* Pd4S(112) slab [P-421c]: r²SCAN surface energy 1.2 J/m2
* Gd4Mo4O11 [Pbam]: r²SCAN+U calculated least direct gap 1.78 eV